CaCdAgIn [F-43m] / PET-OMAD-S (machine-learned potential) / bulk modulus B 53 GPa
orthorhombic Au2 Cs3 I1 [No. 71] / vdW-DF3-opt1 / volume 47.9 Å³ per atom
orthorhombic As3 In4 N1 [No. 38], ε$_{biax}$ = -2.25% in the (001) plane, all other strains zero / HSE06 hybrid DFT (remark: without LO-TO splitting) / highest optical phonon frequency at Γ 470 cm⁻¹
orthorhombic Na1 S1 Te1 Y1 [No. 65] / r2SCAN meta-GGA / total (electronic + ionic) dielectric constant 17.3